First-principles data

At the r²SCAN+rVV10 level, a free-standing (-111) film of 6 cation layers cut from monoclinic (P21/c) HfO2 (2×1 cell, bare) (remark: not checked against measurements) shows an effective co-ordination number of cation layer 1, counting inwards from each face and averaging the two of 5.8, an effective co-ordination number of cation layer 2, counting inwards from each face and averaging the two of 6.8 and an effective co-ordination number of cation layer 3, counting inwards from each face and averaging the two of 6.8.